Calculated properties

CaY2O4 (calcium yttrium oxide) [Pnma, #62] / G0W0 from r2SCAN / theoretical QP gap at the G0W0 level 6.14 eV